First-principles data

amorphous InGaZnO₄ generated with a cooling rate of 3 K/ps, Ga atom (neighbours O at 1.79, 1.84 and 1.86 Å; nearest metal Ga at 3.03 Å; 2.0 Å from the defect) at an O vacancy (charge +1; the missing O was bonded to 1 In and 2 Ga; nearest metals Ga at 1.8 Å, Ga at 2.0 Å, In at 2.5 Å, In at 3.2 Å and Ga at 3.7 Å) by r2SCAN (remark: a learned potential made the glass; this form is never the stable one in HSE06) -> Ns↑ − Ns↓ in the atom's PAW sphere 0.029 electrons, α minus β p-electron population in the atom's PAW sphere 0.056 electrons, d-orbital spin population in the atom's PAW sphere 0.010 electrons